crystal	symmetry	case	theory	result
V2Sn2S5Se3	Cm	2D form, 2L	r2SCAN+D3(BJ)	D(E) averaged from about 0.2 eV below to about 0.2 eV above EF 0.306 states/eV per atom; spin polarization around the Fermi energy 70.22 %; highest spin magnetic moment among all atomic sites 1.266 Bohr magnetons
ZrTi2Nb6	C2/m	(100) surface, 9.6 Å film	EV93	D(E) averaged from about 0.2 eV below to about 0.2 eV above EF 1.393 states/eV per atom
Fe3CoNi	-	(11-20)-oriented film, ca. 7 Å thick, outermost iron exchanged for manganese	r2SCAN	D(E) averaged from about 0.2 eV below to about 0.2 eV above EF 0.639 states/eV per atom; spin polarization around the Fermi energy -58.79 %; highest spin magnetic moment among all atomic sites 4.066 Bohr magnetons
LaTiSb2	P4/nmm	-	OFR2	D(E) averaged from about 0.2 eV below to about 0.2 eV above EF 0.771 states/eV per atom
Sc2ZrN3	-	(001)-oriented film, film thickness ~10 Å, {110}-oriented with respect to the parent cubic axes, In in place of the outermost Sc	HSE06	D(E) averaged from about 0.2 eV below to about 0.2 eV above EF 0.166 states/eV per atom
Sc3ZnAl2 (101)	P4/mmm	thickness t = 12.5 Å	HISS	D(E) averaged from about 0.2 eV below to about 0.2 eV above EF 0.510 states/eV per atom
CuGa2Te4 (101)	I-42m	thickness t = 5.2 Å	vdW-DF-cx	D(E) averaged from about 0.2 eV below to about 0.2 eV above EF 1.121 states/eV per atom
HfTa2NbC4	R3m	-	HSE06	D(E) averaged from about 0.2 eV below to about 0.2 eV above EF 0.240 states/eV per atom